Calculated properties

Crystal  Space group  System  Method  Result
orthorhombic bismuth triselenide (Bi₂Se₃)  Pnma  biaxially strained by -2% in the (100) plane  PBE+D3(BJ)  longest Bi bond length in the first coordination shell 3.400 angstrom; strain perpendicular to the (100) plane 2.092 %
orthorhombic FeBiI  Pmn2₁  -1.5% uniaxial deformation along [001]  PBEsol  longest Bi bond length in the first coordination shell 2.661 angstrom